First-principles data

BaSrZn₂O₂Te₂ in P3m1, no. 156
functional: r2SCAN
largest Pockels coefficient: 3.13 pm/V
largest n3r: 30.3 pm/V
largest n3r over the permittivity along the field: 3.32 pm/V

NbNiB in Cmcm, no. 63
functional: r2SCAN
phonon-limited resistivity at 300 K: 28 μΩ cm